formula	symmetry	theory	magnetic moment [μB per atom]
tetragonal calcium palladium silicide (CaPd2Si2)	I4/mmm	r2SCANh	0.00
tetragonal sodium tetrathiophosphate	-	r2SCAN meta-GGA	0.00
tetragonal SrCu9Sn4 intermetallic	I4/mcm	r2SCAN meta-GGA	0.00
orthorhombic zirconium dialuminide	Cmmm	r2SCAN meta-GGA	0.00